the VBaS3 (110) surface (space group C2221, no. 20) (22.9 Å thick) was studied in r²SCAN, where its magnetic moment equals 0.20 Bohr magnetons per atom. Within HSE, Ni2NbTi (space group Imma, no. 74) is found to have a near-Fermi-level density of states (DOS, window half-width ≈ 0.4 eV) of 0.441 states/eV per atom and an enthalpy of mixing ΔH_mix from the P4/nmm end members TiNi and NbNi of -52.03 meV per atom. A neutral phosphorus-site vacancy (site 2 of 3) in In7NP6 (space group Imm2, no. 44) (28-atom supercell, referenced to the pure elements) was studied in GGA-PBEsol, where its formation energy equals 2.12 eV. Within optB86b-vdW, the (100) surface of KLiZnTe2 (space group C2/m) (6.0 Å film) is found to have an electron affinity (EA) of 2.56 eV. Within r²SCAN, the Zn5Zr4Ca (110) surface (space group P4/mmm, no. 123) (9.5 Å thick) is found to have a near-Fermi-level density of states (DOS, window half-width ≈ 0.2 eV) of 0.754 states/eV per atom. A neutral rhodium-site vacancy in RhPdSrGe2 (space group P4/nmm, no. 129) (30-atom supercell, referenced to the pure elements) was studied in r²SCAN, where its formation energy equals 2.18 eV. The (010) surface of Sc5Bi (space group Cmmm) (13.9 Å film) was studied in r²SCAN+SOC, where its work function equals 3.62 eV. A neutral niobium-site vacancy (next to 12 Fe and 4 Nb) in AlCoFe7Nb3 (space group P3m1, no. 156) (periodic cell with 36 atoms) was studied in r²SCAN (remark: not the ground state), where its near-Fermi-level density of states (DOS, window half-width ≈ 0.4 eV) equals 0.719 states/eV per atom, its spin polarisation near the Fermi level equals 6.24 %, its net spin magnetic moment per cell equals 46.28 μ_B and its largest local spin magnetic moment μ_spin equals 2.547 μ_B. Within HSEsol, a (001) film of In2IrSr (roughly 8 Å in thickness, outermost In sites occupied by Ga) is found to have a theoretical bandgap energy of 0.00 eV. Rh2SmSi2 (space group Fmmm, no. 69) was studied in MACE-MPA-0 (machine-learned potential), where its mean atomic volume equals 17.0 Å³ per atom. the GaInYLa (110) surface (space group P4mm, no. 99) (7.8 Å thick) was studied in r²SCAN+SOC, where its theoretical bandgap energy equals 0.00 eV. Within GGA-PBEsol, AlNi4 (space group Imma, no. 74) is found to have a magnetic moment of 0.10 Bohr magnetons per atom. Within LDA, the (110) surface of Cr4SnS8 (space group F-43m) (10.6 Å film) is found to have a theoretical bandgap energy of 0.00 eV. Within GGA-PBEsol, Ni9HfTi8 (space group P31m) is found to have a mean atomic volume of 13.3 Å³ per atom. the GaCuOS (001) surface (space group P21/c, no. 14) (14.7 Å thick) was studied in HSEsol, where its theoretical bandgap energy equals 1.79 eV. Within r²SCAN+rVV10, Zn2Tl12Ba7S14 (space group P1, no. 1) (large pair separation) is found to have an E_int of the pair (< 0 for attraction) of -0.499 eV.